MnS2 (manganese sulfide) in P2_1/c / DFT (r2SCAN) / theoretical density 4.87 g/cm3 / ΔE vs. competing phases 237 meV atom⁻¹ / E_coh 3.59 eV atom⁻¹; vs measured: MnS2 (Pa-3): density 3.46 g/cm³
Ba2BiPaO6 (barium bismuth protactinium oxide) in Fm-3m / DFT (r2SCAN) / V/N 17.9 Å^3/atom
As in Pm-3m / DFT-PBE / theoretical density 6.11 g/cm3 / ΔE vs. competing phases 118 meV atom⁻¹ / E_coh 2.85 eV atom⁻¹ / electronic DOS g(EF) 0.44 per eV per atom; vs measured: As (R-3m): cohesive energy 285.3 kJ/mol; As (grey metallic (rhombohedral), R-3m): density 5.72 g/cm³
CaOs2O6 (calcium osmium oxide) in P-31m / DFT (r2SCAN) / V/N 12.9 Å^3/atom
rocksalt AgBr in Fm-3m / HSEsol / formation energy per atom -0.45 eV atom⁻¹; vs measured: formation enthalpy -23.78 kcal/mol (298.15 K)
VMnRu2 intermetallic in Fm-3m / DFT (r2SCAN) / net spin moment 1.01 μB per atom
Ac2O2Te in I4/mmm / hybrid DFT (HSE06) / computed energy band gap 2.94 eV
CaCuF4 (calcium copper fluoride) in I4/mcm / DFT-PBE / computed energy band gap 1.49 eV
Ba2Hg2O3I2 in P-1 / DFT (r2SCAN) / computed energy band gap 2.42 eV
BaSrBiF (barium strontium bismuth fluoride) in P2_1/c, spin-paired calculation / DFT (r2SCAN) / formation energy per atom -2.33 eV atom⁻¹
Sr2Pd3Si5 (strontium palladium silicide) in Ibam / DFT (r2SCAN) / V/N 18.3 Å^3/atom
LuBiCl6 (lutetium bismuth chloride) in P-6 / r2SCAN+rVV10 / net spin moment 0.00 μB per atom
SnBi2 intermetallic in R3m / DFT (r2SCAN) / theoretical density 7.83 g/cm3 / ΔE vs. competing phases 38 meV atom⁻¹ / E_coh 2.57 eV atom⁻¹ / electronic DOS g(EF) 0.10 per eV per atom
ZrZnAl2 in I4/mmm / DFT (r2SCAN) / V/N 16.7 Å^3/atom
β1-NdMg3 / DFT-PBE / formation energy per atom -0.12 eV atom⁻¹
Sr3P2S8 in P-3m1 / r2SCAN+rVV10 / V/N 23.4 Å^3/atom
Tl6Co2Cl11 in P1 / r2SCAN+U / theoretical density 5.34 g/cm3
Tl4Cr8O25 (thallium chromium oxide) in Cm / r2SCAN+U / theoretical density 4.65 g/cm3 / ΔE vs. competing phases 43 meV atom⁻¹
Si5As3H in C2/m / r2SCAN+rVV10 / V/N 21.0 Å^3/atom
Ca2ZrBr6 in P21/m / hybrid DFT (HSE06) / computed energy band gap 0.40 eV
NiMn2Se3 in P63/mcm / DFT (r2SCAN) / formation energy per atom -0.67 eV atom⁻¹
MgNi11 intermetallic in C2/m / DFT (r2SCAN) / theoretical density 8.48 g/cm3 / E_coh 4.40 eV atom⁻¹ / electronic DOS g(EF) 1.107 per eV per atom
Tl2HgSe4 (thallium mercury selenide) in I-4 / hybrid DFT (HSE06) / computed direct gap Eg^dir 0.57 eV
CsBrO4 in I4_1/amd / DFT (r2SCAN) / theoretical density 3.79 g/cm3 / ΔE vs. competing phases 256 meV atom⁻¹ / E_coh 2.67 eV atom⁻¹
La6Ir2Al in Immm / DFT (r2SCAN) / theoretical density 7.66 g/cm3 / ΔE vs. competing phases 22 meV atom⁻¹ / E_coh 5.16 eV atom⁻¹ / electronic DOS g(EF) 0.86 per eV per atom
ordered SrZr0.5Ti0.5Se3 in P2_1/m / r2SCAN+D3 / V/N 24.7 Å^3/atom
Cs2TlBiI6 in Fm-3m / DFT (r2SCAN) / net spin moment 0.00 μB per atom
Li2RhCdIn intermetallic in R-3m / r2SCAN+rVV10 / formation energy per atom -0.33 eV atom⁻¹
MnCoB in P-62m / DFT (r2SCAN) / V/N 9.3 Å^3/atom
CeMo2Fe10 in Immm / DFT (r2SCAN) / V/N 13.8 Å^3/atom
MnFeTe2 (manganese iron telluride) in Pccm / r2SCAN+rVV10 / formation energy per atom -0.29 eV atom⁻¹
Li2SnO3 (lithium tin oxide) in C2/m / DFT-PBE / V/N 10.3 Å^3/atom